Formula & Symmetry & Case & Functional & Remark & Result \\
\hline
tetragonal (P42/nmc) HfO2 with Ce on 12.5% of the cation sites & - & clamped to the polar phase's (001) plane at 0% biaxial strain, in its own lowest orientation, one quasi-random Hf28Ce4O64 cell & r²SCAN+rVV10 & not checked against measurements; the tetragonal cell is distorted, and is tetragonal only on average & shortest edge of the pseudocubic cell 5.073 Å; middle edge of the pseudocubic cell 5.115 Å; longest edge of the pseudocubic cell 5.272 Å \\
cyclo[C(CHCH$_2$)CCCHCH]* + O* → cyclo[C(CHCH)CCCHCH]* + OH* on Ru(10$\bar{1}$5) & - & - & harmonic transition-state theory on optB88-vdW//rev-vdW-DF2 & the same calculation in rev-vdW-DF2 missed its lab check on barriers & log10 of the forward rate constant in s⁻¹ (200 °C, per site at unit coverages) -1.8; log10 of the forward rate constant in s⁻¹ (300 °C, per site at unit coverages) 0.7; log10 of the forward rate constant in s⁻¹ (400 °C, per site at unit coverages) 2.5; log10 of the backward rate constant in s⁻¹ (300 °C, per site at unit coverages) 3.4 \\
amorphous In-Ga-Zn oxide (In:Ga:Zn = 3:1:2) & - & 12 Ga atoms, defect-free, quenched sample 1 & r2SCAN & not checked against measurements; a learned potential made the glass & mean initial-state Ga 1s binding-energy shift (of the 9 bonded to 4 O, relative to the mean of all) -0.02 eV; mean initial-state Ga 1s binding-energy shift (of the 3 bonded to 5 O, relative to the mean of all) 0.06 eV \\
Nb$_4$N$_3$ & I4/mmm, no. 139 & copper diffusion by exchange with a vacancy, substitutional on the Nb site, paired with a Nb vacancy, chemical potentials limited by the elemental phases or spontaneous vacancy formation, competing compounds neglected & r2SCAN & this method missed its lab check; diffusion in real samples may be far faster & activation energy of diffusion with equilibrium vacancies (Nb-rich) 4.99 eV; activation energy of diffusion with equilibrium vacancies (N-rich) 3.36 eV \\
Hf$_{0.5}$Zr$_{0.5}$O$_2$ in the tetragonal P42/nmc structure with Ba replacing 3.12% of the cations, charge-balanced by vacancies on 1.56% of the O sites & - & film constrained in plane to the (111) net of the polar phase, biaxially strained by 0%, own lowest-energy orientation, alloy modeled by one Zr$_{16}$Hf$_{15}$BaO$_{63}$ SQS & r²SCAN+rVV10 & this method missed its lab check; the tetragonal cell is distorted, and is tetragonal only on average & mean static permittivity (at fixed strain) 34.4; static permittivity normal to the film (at fixed strain, with its fourfold axis at about 55° to the film's normal) 31.5; lowest principal static permittivity (at fixed strain) 27.4; middle principal static permittivity (at fixed strain) 33.1; highest principal static permittivity (at fixed strain) 42.5 \\
clean W(110) surface & - & MoF6 adsorbed on a full inhibitor layer of 3-hexyne (bound by hexyne → C6H9* + ½ H2; 3.4 per nm²), less one molecule per cell,, 1.48 nm² surface unit cell & r²SCAN+rVV10 & - & shortest distance from the molecule's F to the surface's W 2.06 Å; height of the precursor's Mo above the undisturbed layer's top heavy atom -0.7 Å; net Bader charge of the adsorbed molecule -1.63 e \\
gaseous OsH2 & - & name: osmium dihydride & B2GP-PLYP-D3(BJ)//ωB97X-D3(BJ) & not checked against measurements; spin-contaminated & vertical electron affinity 0.59 eV \\
clean Si(001)-2×1 & - & reaction SiF4(g) → SiF3* + F* (dissociative adsorption; the two halves go to the two atoms of one dimer) at whichever two nearby dimer atoms give the lowest path (bare Si and bare Si), 2.36 nm² cell & r²SCAN+rVV10 & this method missed its lab check on barriers & activation barrier (from the adsorbed state) 0.40 eV; transition-state energy (relative to the separated reactants) 0.08 eV; reverse barrier 1.88 eV; overall barrier (largest rise from any state to a later one) 0.40 eV \\